Formula	Space group	System	Theory	Remark	Result
orthorhombic PbNi2Hf2	Cmmm	-	DFT-r2SCAN	-	average volume per atom 17.8 Å^3/atom
monoclinic AcBaNa3O4	Cm	-	DFT-r2SCAN	-	volumetric mass density 5.04 g/cm^3; energy above the lowest-energy combination of other phases 28 meV atom⁻¹; cohesive energy (E_coh) 4.52 eV per atom
orthorhombic CuNi2Ba2N2	Cmce	-	DFT-r2SCAN	-	largest atomic magnetic moment 0.40 Bohr magnetons; magnetization 0.00 T; magnitude of the spin polarization at the Fermi level 0.0 %; min(E_non-FM) − EFM -4 meV per magnetic atom
spinel Rh2MgO4	Fd-3m	(100) surface	r2SCAN+rVV10	may be polar	surface energy σ 2.15 J/m2